Calculated properties

Calculations on the reaction SiMe3(NMe2) → SiMe3* + NMe2* (dissociative adsorption) on adsorbate-free β-Ga₂O₃(010) (A = 1.37 nm² per surface cell) with rev-vdW-DF2//r²SCAN+rVV10 (remark: r2SCAN+rVV10 missed its lab check on barriers) yield an activation energy from the adsorbed state of 0.76 eV, an ETS relative to separated reactants of -1.00 eV and an Ea,rev of 2.01 eV.
With DFT (r2SCAN), we obtain for the 11 O atoms (those within 4 Å of the defect) at an O vacancy (charge 0; the missing O was bonded to 3 Ga; nearest metals Ga at 1.4 Å, Ga at 1.6 Å, Ga at 3.3 Å, Zn at 3.3 Å and Zn at 3.3 Å) in a-InGaZnO (In:Ga:Zn = 1:3:2) (remark: not checked against measurements; a learned potential made the glass) a mean initial-state O 1s core-level shift (CLS) in binding energy vs. the same atoms without the defect of -0.04 eV.
With HSE06 on r²SCAN+rVV10 geometries, we obtain for antipolar orthorhombic Pbca HfO₂ with a gallium cation fraction of 18.8% and a compensating oxygen-vacancy concentration of 4.69% of O sites (0 GPa, Hf₂₆Ga₆O₆₁ quasirandom supercell, single configuration) (remark: not checked against measurements) a highest occupied state relative to that of the ferroelectric Pca2_1 phase (anion alignment) of 0.08 eV and a conduction-band-minimum shift from the polar Pca21 phase's value, anion-aligned of -0.05 eV.
Calculations on the reactant complex of the gas-phase oxidative addition MoCp2 + SiH4 → MoH(SiH3)Cp2 (S = 1) with PW6B95-D3(BJ)//ωB97X-D3(BJ) (remark: not checked against measurements) yield a relative enthalpy at 298 K (vs. separated reactants) of -12.4 kJ mol⁻¹.
Calculations on the band of the scissor of PH2 bonded to Si (one mode per cell) at the reacting site after the step PH3(g) → PH2* + H* (at the two atoms of one dimer (bare Si and bare Ge)) on clean 2×1-reconstructed Si(001) surface (in-plane cell area of 2.4 nm²) with rev-vdW-DF2 (remark: the product may have lower forms) yield a harmonic vibrational frequency of 1043 cm⁻¹.
Calculations on B2H6 adsorbed on Ir(111), with a quarter layer of O in fcc hollows (2×2) (coverage 0.98 per nm², reacted: split into B2H4 (on Ir and O) and 2 × H (on Ir), 2 B-H bonds opened) with rev-vdW-DF2 (remark: not checked against measurements; other products may be lower) yield an energy of reactive adsorption from the gas phase, negative for exothermic adsorption of -2.13 eV.
Calculations on the aqueous equilibrium [TaO(OH)4(H2O)]⁻ + C3H4O4 ⇌ [TaO(C3H2O4)(OH)2(H2O)]⁻ + 2 H2O (ligand, in any protonation state: malonate) with ωB97M-V/C-PCM//B3LYP-D4 with no outer waters (remark: not checked against measurements, and ωB97M-V/SMD's mean absolute error on binding constants is 8.1 log units) yield a decadic logarithm of Keq at 25 °C of 12.7.
With RPBE, we obtain for diffusion of Rh atoms in bulk Rh (remark: the same calculation in r2SCAN missed its lab check) a migration barrier of the Rh vacancy of 1.74 eV and a migration barrier of the Rh self-interstitial of 0.19 eV.
Calculations on the gas-phase dissociative ionization e⁻ + Al(tBu)2 → Al(tBu)⁺ + tBu + 2 e⁻ with r²SCAN-D4//ωB97X-D3(BJ) (remark: not checked against measurements) yield a 0 K thermochemical threshold energy of 8.15 eV.
Calculations on the gas-phase reaction Ge(NEtMe)4 + H2S → Ge(NEtMe)3(SH) + HNEtMe with PBE0-D3(BJ) (remark: not checked against measurements) yield an enthalpy change of the reaction at 298 K of -37.7 kJ mol⁻¹ and a ΔrS(298 K, 1 bar) of 53 J/(mol K).
With rev-vdW-DF2//r²SCAN+rVV10, we obtain for the reaction HF(g) → HF(surface, split or whole) on restructured clean m-HfO₂(001) after adsorption of 17.1 HF molecules per nm² (surface area of 1.05 nm² per cell) (remark: not checked against measurements; a rebuilt layer, which a real surface needn't reach) a ΔEr averaged over coverage from 0 to this value of -1.35 eV and a ΔEr averaged over the coverage interval starting at 11.4 nm⁻² and ending at this coverage of -0.90 eV.
With transition-state theory on ωB97M(2)//PBE0-D3(BJ), we obtain for the gas-phase reaction InMe2(NHMe) → InHMe2 + HN=CH2 (remark: not checked against measurements) a log10 of the high-pressure-limit rate constant in s⁻¹ at 200 °C of -3.6, a log10 of the high-pressure-limit rate constant in s⁻¹ at 300 °C of -0.7 and a log10 of the high-pressure-limit rate constant in s⁻¹ at 400 °C of 1.3.
Calculations on the gas-phase dissociation As(OMe)⁺ → As + OCH3⁺ (rearranged) with ωB97M-V//ωB97X-D3(BJ) (remark: not checked against measurements) yield a dissociation energy at 0 K of 1.92 eV.
With TASK, we obtain for orthorhombic Au₃Zr [Pmmn, No. 59] (with b the longer of the a and b axes) (remark: not checked against measurements) an AFS (sum of spin-up and spin-down) of 22.3 Å⁻², a ⟨vF⟩ of 5.88 ×10⁵ m/s and a N(EF) of 0.462 states/(eV atom).
Calculations on a free-standing 0.69 nm thick (112) film of Al3Ti [I4/mmm] (D022 structure, 3 atomic layers) with PBEsol on rescaled r²SCAN geometries (remark: not checked against measurements) yield an E − E_bulk per atom at 0 K of 0.488 eV atom⁻¹ and an excess energy per unit nominal surface area at 0 K of 1.72 J/m2.
Calculations on Mo with r²SCAN + Boltzmann transport with electron-phonon scattering yield an intrinsic (phonon-limited) resistivity ρ at 295 K of 5.30 μΩ·cm and an electron mean free path λ at 295 K, from the ρλ product and the phonon-limited resistivity of 11.8 nm.
Calculations on gaseous SnH3(NMe2) (name: (dimethylamido)trihydridotin) with ωB97X-D3(BJ) yield a shortest Sn–H bond length (central atom to ligand) of 1.702 angstrom, a longest Sn–H distance from the central atom to a ligand of 1.715 angstrom, a distance between Sn and N of 2.021 angstrom, a θ_min(H–Sn–H) of 110 °, a max. bond angle H-Sn-H of 113 ° and a smallest H–Sn–N bond angle of 106 °.
With r²SCAN + dilute-defect thermodynamics, we obtain for a Si antisite on the Os site in cubic OsSi [Pm3̄m, No. 221] (remark: not checked against measurements; uses lower magnetic states in which it wasn't relaxed) an effective defect formation energy E_f,eff from the local Arrhenius slope of concentration at 300 °C, stoichiometric compound of 2.92 eV, an E_f^eff (300 °C, 0.2 at.% excess Os) of 4.69 eV and an E_f^eff (300 °C, 0.2 at.% excess Si) of 1.14 eV.
Calculations on the gas-phase dissociation GeH3Ph → GeH3 + Ph with r²SCAN-D4//ωB97X-D3(BJ) (remark: not checked against measurements) yield a D_0 of 3.43 eV.
Calculations on near-interface regular In–O bond, a-HfO₂ on a-In₂O₃ (0.5 Å into the amorphous In2O3 from interface 1, total charge 0, reaction: among the atoms of In-O + H2, a step that breaks In-O, In-O, In-O, In-O, In-O, In-O and H-H and forms In-O, In-O, In-O, In-H, In-H, In-O, In-O, In-O and O-H) with HSE06 + transition-state theory with a kT/h prefactor (remark: one path at one site in one model; a more direct path may be much lower; may include a change elsewhere in the stack; not checked against measurements) yield a log10(k_forward [s⁻¹]), ZPE included, at 125 °C of 2.3, a log10(k_forward [s⁻¹]), ZPE included, at 400 °C of 6.9, a log10 of the backward rate constant in s⁻¹, including ZPE correction, at 125 °C of -7.9 and a log10 of the backward rate constant in s⁻¹, including ZPE correction, at 400 °C of 0.9.
With rev-vdW-DF2//r²SCAN+rVV10, we obtain for the reaction N-H* + N-Hf(NEtMe)3* → (N)2Hf(NEtMe)2* + HNEtMe (later ligand exchange; following N-H* + Hf(NEtMe)4 → N-Hf(NEtMe)3* + HNEtMe; the grafted Hf is bonded to one NH and one NH2 of the surface) on β-phase Si₃N₄(0001) with surface group densities of 6.0 nm⁻² (NH₂) and 6.0 nm⁻² (NH) (A = 1.50 nm² per surface cell) (remark: not checked against measurements) an energy change of reaction, final state = separated products of 0.33 eV, a best-site reaction energy, products separated of 0.24 eV, a ΔEr to the adsorbed product state, prior to desorption of 0.01 eV and an energy cost of desorbing the gaseous product from the surface of 0.33 eV.
With r²SCAN+rVV10, we obtain for a surface N atom (bonded to 5 Ti, and to W of the adsorbate; level with the adsorbate-free surface's top heavy atom) beside intact adsorbed WF6 on bare TiN(100) (coverage 0.86 per nm²) a d_min(N–Ti) of 2.05 angstrom, a distance from N to its farthest bonded Ti neighbor of 2.24 angstrom and a distance from surface N to the bonded W atom of the adsorbate of 2.06 angstrom.
With HSE06 on r²SCAN+rVV10 geometries, we obtain for lanthanum-doped wurtzite Al₀.₇₅Sc₀.₂₅N (16.7% of cation sites) (biaxially strained (+1%) (0001) film, single Al₂₈Sc₁₂La₈N₄₈ SQS, coherent polarization reversal through the layered hexagonal phase) (remark: not checked against measurements) a polarization reversal barrier of 262.8 meV per formula unit.
With r²SCAN+rVV10, we obtain for Al(CH3)2Cl/Nb(110) (clean surface) (0.81 intact molecules per nm²) (remark: this method missed its lab check; counts from the monomer, though the vapour can be largely dimers; at best metastable, as a reacted form is lower in r2SCAN+rVV10) a binding energy to the surface (negative if bound) of -2.24 eV.
Calculations on cubic Au₅Ca [F4̄3m, No. 216] (r2SCAN-relaxed structure) with hybrid DFT (HSE06) yield a G/A (ballistic) across (001) of 0.380 ×10¹⁵ S/m², a G/A (ballistic) across (110) of 0.383 ×10¹⁵ S/m² and a G/A (ballistic) across (111) of 0.384 ×10¹⁵ S/m².
Calculations on wz-Al₀.₇₅Sc₀.₂₅N containing compensating V_cation (4.17% of cation sites) and V_N (4.17% of N sites) (zero stress, single Al₃₄Sc₁₂N₄₆ SQS, homogeneous polarization switching via the nonpolar h-BN-like phase) with r²SCAN+rVV10 (remark: this method missed its lab check; real films switch at far lower fields) yield an intrinsic coercive field from max. dE/dP along the path, forward switching of 13.2 MV/cm and a backward intrinsic coercive field (maximum-slope estimate from the switching path) of 15.3 MV/cm.
Calculations on interstitial Ru in cubic Y2O3 [Ia-3] with r²SCAN with HSE06 band edges (remark: a lower state may be missing; less sure for a partly filled d or f shell; an unsure finite-size correction; the carriers may be the host's own; a charge may not be stable; the host's gap may be too narrow) yield a (4+/3+) transition level above the valence band of 0.62 eV and a (4+/3+) transition level below the conduction band of 5.04 eV.
Calculations on a freestanding (010) thin film (t = 0.67 nm) of orthorhombic NiSi [Pnma, No. 62] (slab of 4 atomic layers, ordered F adlayer (3.5 atoms/nm²) on the top surface, 300 K, transport along [001]) with RPBE on rescaled r²SCAN geometries (remark: not checked against measurements) yield a Sharvin conductance per unit width with EF shifted by -0.2 eV of 3.33 G₀/nm, a Sharvin conductance per unit width with EF shifted by -0.1 eV of 2.95 G₀/nm, a Sharvin conductance per unit width with EF shifted by +0.1 eV of 3.17 G₀/nm and a Sharvin conductance per unit width with EF shifted by +0.2 eV of 3.73 G₀/nm.
With binary-encounter-Bethe (BEB) theory on Hartree-Fock orbitals with an ωB97M-V threshold, we obtain for gaseous TiEtCl3 (name: trichloro(ethyl)titanium) (remark: not checked against measurements; Hartree-Fock's electronic state may differ from DFT's) a maximum total electron ionization cross section σ_max of 17.2 Å² and an incident electron energy at maximum ionization cross section of 74 eV.
With r²SCAN with a full core hole, we obtain for an O atom (neighbours In at 2.02 Å (which has 5 O), In at 2.04 Å (5 O), In at 2.15 Å (4 O); 3.19 Å from the defect) at an O vacancy (charge 0; the missing O was bonded to 2 In and 1 Ga; nearest metals In at 1.7 Å, In at 1.8 Å, Ga at 2.2 Å, In at 3.6 Å and Zn at 3.8 Å) in amorphous In-Ga-Zn oxide (In:Ga:Zn = 10:1:1) (1 eV broadening, energy scale calibrated to ZnO's measured peak) (remark: not checked against measurements; a learned potential made the glass; it may ionize in a larger cell) an O K-edge XANES peak height (absolute cross section, peak 1 of 4) of 0.83 Mb, an O K-edge XAS peak cross-section (peak 2 of 4) of 0.62 Mb, an O K-edge NEXAFS cross section at the 3rd of 4 maxima of 0.66 Mb and an oxygen K-edge X-ray absorption cross section at peak 4 of 4 of 0.43 Mb.
With hybrid DFT (HSE06), we obtain for the Ga-vacancy pair (Ga_In–v_In) in cubic In₂O₃ (charge 0, spin 1/2, on the In site with 6 O at a mean 2.19 Å and the In site with 6 O at a mean 2.19 Å, about C1 symmetry, nucleus: In with 6 O at 2.13 to 2.45 Å, 2.45 Å from the atom with the most spin) (remark: the isotropic part lacks core polarization) a ¹¹⁵In isotropic hyperfine constant of -32.0 MHz and a b(¹¹⁵In) (A∥ = a + 2b) of 0.60 MHz.
With DD-r²SCAN, we obtain for the Au interstitial in α-Al₂O₃ [R3̄c, No. 167] (spin magnetic moments of 1 and 0 μB in charge states +2 and +1, respectively) (remark: the same atoms are lower as another defect; it has rearranged away from the named sites; such values missed their lab check) a 0 K emission peak width (FWHM) for capture of a CBM electron by the +2 charge state of 0.62 eV and a spectral width of the emission at T = 0 K (h⁺ capture, initial q = +1) of 0.55 eV.